DFT results

compound, space group, system, functional, remark, result, measured
scheelite SrWO4, I41/a, -, PBEsol, -, hole eff. mass (directional harmonic avg.) 2.440 m_0, -
trigonal ZrSi7C8, P3m1, -, r2SCAN, -, hole eff. mass (directional harmonic avg.) 0.874 m_0, -
orthorhombic Al2InPAs2, Imm2, -, PBE, -, hole eff. mass (directional harmonic avg.) 0.196 m_0, -
rhombohedral SnSrS3, R3m, -, GLLB-SC, -, hole eff. mass (directional harmonic avg.) 1.367 m_0, -
hexagonal ZnSnS2, P-6m2, -, r2SCAN+rVV10, doubtful, hole eff. mass (directional harmonic avg.) 0.502 m_0, -
trigonal W4Se5Te3, P3m1, "ε_[1-100] = -0.5%, uniaxial", LDA, -, hole eff. mass (directional harmonic avg.) 1.034 m_0, -
orthorhombic MoW3Se8, Imm2, "under biaxial strain of +1% in the (001) plane, other dimensions fixed", r2SCAN+rVV10, -, hole eff. mass (directional harmonic avg.) 0.827 m_0, -
trigonal ZnMg2O3, P-3m1, "uniaxial [0001] strain of +3%, laterally clamped", PBE, -, hole eff. mass (directional harmonic avg.) 1.066 m_0; strain energy per atom 8.067 meV/atom; uniaxial stress σ (positive in tension) 9.059 GPa, -
cubic Mg2GeO4, Fd-3m, -, LDA, -, hole eff. mass (directional harmonic avg.) 0.887 m_0, -
hexagonal GeSnO4, P6_3, -, SCAN, -, hole eff. mass (directional harmonic avg.) 3.211 m_0, -
cubic TiHfScNaO6, F-43m, -, PBEsol, doubtful, hole eff. mass (directional harmonic avg.) 1.110 m_0, -
Li4AgF5, C2/m, -1.5% biaxial strain in the (001) plane, PBE, doubtful, hole eff. mass (directional harmonic avg.) 8.236 m_0, -
Ga6AlN7, C2/m, -, r2SCAN+rVV10, doubtful, hole eff. mass (directional harmonic avg.) 0.717 m_0, -
monoclinic Rb4Si2GeCS2, Cm, "ε_[100] = +0.8%, uniaxial", PBE+D3, doubtful, hole eff. mass (directional harmonic avg.) 1.880 m_0, -
zinc blende GaN, F-43m, "uniaxial [001] strain of +2.25%, laterally clamped", PBE, -, hole eff. mass (directional harmonic avg.) 0.315 m_0; strain energy per atom 4.499 meV/atom; uniaxial stress σ (positive in tension) 5.563 GPa, unstrained GaN (P63mc): hole mass 0.6 m_e (density-of-states)
SnGe2SiO8, Immm, -, PBEsol, -, hole eff. mass (directional harmonic avg.) 1.314 m_0, -